First-principles data

Formula, Case, Functional, Remark, log₁₀ of the uptake-rate ratio of TaN(100) to SiOCH at 250 °C, log₁₀ of the uptake-rate ratio of TaN(100) to SiOCH at 350 °C
"bare cubic TaN(100), distorted versus methylated amorphous SiO2 (a model of SiOCH), with 2.8 Si-CH3 and 1.4 OH per nm²", "initial uptake of bis(ethylcyclopentadienyl)ruthenium with no inhibitor, precursor pressure of 10 Pa", transition-state theory on r2SCAN+rVV10 (no better than guessing on published processes), "this method missed its lab check on sticking probabilities; first steps on ideal surfaces, not a film's selectivity; one patch of a glass that a learned potential made; the slab may have a lower form; this approach missed its lab check on selectivity; uptake on SiOCH may be too high; uptake on TaN(100) may be too high", 15.9, 12.5